First-principles data

amorphous AlOF, ligand transfer F* + CCl4 → Cl* + CFCl3, which hands Cl to a top Al atom (originally bonded to 4 F and 2 O), 1.39 nm² surface cell / r2SCAN+rVV10 (remark: one site of one small amorphous model; the starting site has a lower form) / length of the new Cl-Al bond in the product 2.60 Å